orthorhombic BaScAsH2 in Cmcm was studied in r²SCAN, where its V_zz at the Ba nucleus equals -3.66 ×10²¹ V/m², its Ba quadrupolar asymmetry parameter η_Q equals 0.70, its absolute value of the nuclear quadrupole coupling constant of barium equals 20.9 MHz, its highest nuclear quadrupole resonance frequency of barium equals 11.3 MHz, its V_zz at the Sc nucleus equals -1.27 ×10²¹ V/m² and its Sc quadrupolar asymmetry parameter η_Q equals 0.05. Within r²SCAN, tetragonal Y2RhAu in P4/mmm is found to have an electronic DOS at the Fermi energy of 0.56 per eV per atom. Within r²SCAN, tetragonal MnFe3Si8 in P4/mmm (remark: metallic, and in good metals electrons carry most of the heat) is found to have a bulk-to-shear modulus ratio of 1.53, a longitudinal elastic wave velocity (v_l) of 8.47 km/s, a transverse acoustic velocity of 5.01 km/s, a Debye velocity of 5.55 km/s, a Debye temp. of 714 K and a κ_ph,min of 1.9 W/m-K. tetragonal Zr4AuIn3 in P4/mmm was studied in r²SCAN, where its DOS at E_F with SOC equals 0.57 per eV per atom. Within r²SCAN, Pr3Pt4 in R-3 is found to have a 450 nm reflectance of 49 %, a 550 nm reflectance of 51 %, a 633 nm reflectance of 55 % and a 650 nm reflectance of 55 %. Within r²SCAN, tetragonal NbV2Au2 in I4/mmm is found to have an average volume of niobium atoms by Bader partitioning of 17.3 Å³, an average volume of vanadium atoms by Bader partitioning of 12.1 Å³ and an average volume of gold atoms by Bader partitioning of 20.0 Å³. monoclinic Ti5NbC4 in C2/m was studied in r²SCAN, where its saturation magnetisation μ_0M_s equals 0.060 T and its degree of spin polarisation at the Fermi energy equals 23 %. Within r²SCAN, ZrCoNiSn in F-43m is found to have a computed band gap with SOC of 0.00 eV. monoclinic Pd6SbAs2 in C2/m was studied in r²SCAN, where its ε_1 at 633 nm equals -7.5 and its imaginary part of the dielectric function at 633 nm equals 20. monoclinic FeIr2 in C2/m was studied in r²SCAN, where its iron 3d occupation number per atom equals 6.5, its occupied Fe 3d band centre relative to E_F equals -3.48 eV, its iridium 5d occupation number per atom equals 7.9 and its occupied Ir 5d band centre relative to E_F equals -3.88 eV. Within r²SCAN+rVV10, CsTlGeSe2S in P-1 is found to have an average volume per atom of 32 Å³/atom. C7H14ClNS2Sn in P-1 was studied in r²SCAN+rVV10, where its rate of change of the band gap with pressure equals -89.9 meV/GPa, its computed band-gap deformation potential dE_g/d ln V equals 0.99 eV, its computed change in the smallest direct energy gap per unit volumetric strain equals 0.99 eV and its bulk modulus equals 11.0 GPa. Iridium-193 Mössbauer spectra of tetragonal La2Ni3IrGe4 in P4mm was studied in r²SCAN, where its Ir isomer shift δ (vs. Ir metal) equals 0.56 mm/s. triclinic Cu3NpCl8 in P-1 was studied in r²SCAN+rVV10, where its enthalpy of formation equals -1.3 eV per atom. Within r²SCAN+rVV10 shifted to the HSE06 gap, monoclinic Na2C6O6S2Cl4·2H2O in P21/c is found to have a static refractive index n(0) of 1.77, an electronic dielectric constant of 3.13, a n(589 nm) of 1.81, a double refraction at long wavelengths of 0.090, a birefringence at 589 nm of 0.106 and a V-number of 23. triclinic BaSrAmHfO6 in P-1 was studied in r²SCAN, where its enthalpy of formation equals -3.3 eV per atom. Cd2SnAs4 in Pnma was studied in r²SCAN+rVV10, where its enthalpy of formation equals -0.1 eV per atom. TbRu2P2 in I4/mmm was studied in r²SCAN, where its plasma energy equals 4.34 eV, its r.m.s. Fermi speed equals 5.43 ×10⁵ m/s, its interconnect figure of merit ρλ equals 15.8 ×10⁻¹⁶ Ω m², its minimum plasma energy ħω_p equals 3.73 eV, its ω_p,max equals 5.35 eV and its electrical resistivity times electron mean free path (ρ·λ) for transport along the best axis equals 11.3 ×10⁻¹⁶ Ω m². Within r²SCAN, monoclinic Sr3Pd4Zn2 in C2/m is found to have a plasma energy of 3.86 eV, a r.m.s. Fermi speed of 6.24 ×10⁵ m/s, an interconnect figure of merit ρλ of 21.5 ×10⁻¹⁶ Ω m², a minimum plasma energy ħω_p of 3.16 eV, an ω_p,max of 4.56 eV and an electrical resistivity times electron mean free path (ρ·λ) for transport along the best axis of 15.9 ×10⁻¹⁶ Ω m². orthorhombic Sc12Ni5In in Immm was studied in r²SCAN, where its plasma energy equals 1.74 eV, its r.m.s. Fermi speed equals 1.57 ×10⁵ m/s, its interconnect figure of merit ρλ equals 28.4 ×10⁻¹⁶ Ω m², its minimum plasma energy ħω_p equals 1.41 eV, its ω_p,max equals 2.12 eV and its electrical resistivity times electron mean free path (ρ·λ) for transport along the best axis equals 21.8 ×10⁻¹⁶ Ω m². monoclinic NaZn3F7 in C2/c was studied in r²SCAN, where its conduction-band effective mass equals 0.52 m_0. orthorhombic Ba4InBi8 in Pmm2 was studied in r²SCAN+rVV10, where its enthalpy of formation equals -0.7 eV per atom. orthorhombic Zr2Ti in Cmcm was studied in r²SCAN, where its average volume per atom equals 21 Å³/atom. tetragonal PrIrIn5 in P4/mmm was studied in r²SCAN, where its shear modulus equals 43.5 GPa, its Young's modulus E equals 110 GPa, its Poisson ratio equals 0.27, its ρ equals 9.06 g cm⁻³, its bulk modulus equals 79.6 GPa and its A^U equals 0.06. BaNi2Bi2 in C2/m was studied in r²SCAN, where its nearest-neighbour bond length d(Ni–Bi) equals 2.59 Å and its nearest-neighbour bond length d(Ba–Ni) equals 3.33 Å. Within r²SCAN+rVV10, orthorhombic NaGaBr4 in Pnma is found to have an energy above the hull (EAH) of 0.0 meV per atom, an atomization energy per atom of 2.93 eV per atom and a ρ of 3.69 g cm⁻³. monoclinic C13H7Cl2FO2 in P21 was studied in r²SCAN+rVV10, where its stiffness coefficient c11 equals 32.0 GPa, its stiffness coefficient c12 equals 7.3 GPa, its stiffness coefficient c13 equals 9.5 GPa, its stiffness coefficient c22 equals 14.6 GPa, its stiffness coefficient c23 equals 9.6 GPa and its stiffness coefficient c33 equals 13.7 GPa. Within r²SCAN+rVV10, orthorhombic KCu2Br2Cl in Cmcm is found to have an energy above the hull (EAH) of 37 meV per atom, an atomization energy per atom of 3.21 eV per atom and a ρ of 3.99 g cm⁻³. CoZn in P4/mmm was studied in r²SCAN, where its slope of ln(magnetic moment) vs. ln(volume) equals 0.74 and its bulk modulus equals 152 GPa. Within r²SCAN+U shifted to the HSE06 gap, CsMnCrF6 in P312 is found to have a direct absorption edge (α = 1 μm⁻¹) of 5.07 eV, a computed E_onset − E_g of 0.02 eV, a direct absorption edge (α = 10 μm⁻¹) of 8.25 eV, a linear absorption coefficient (direct transitions, 589 nm) of 0.00 per μm and a photovoltaic efficiency limit of a 0.5 μm film from direct optical transitions of 0.0 %. Within r²SCAN, monoclinic Na3Mg2P5O16 in P2/c is found to have a b-axis electron effective mass of 0.55 m_0, an electron effective mass at 24° from [101] of 0.57 m_0 and an electron effective mass at 35° from [10−1] of 0.58 m_0. Within r²SCAN, Nb3GeC2 in P63/mmc is found to have a niobium 4d density of states at the Fermi energy per eV per niobium atom of 0.69, a germanium 4s density of states at the Fermi energy per eV per germanium atom of 0.075, a germanium 4p density of states at the Fermi energy per eV per germanium atom of 0.26 and a carbon 2p density of states at the Fermi energy per eV per carbon atom of 0.13.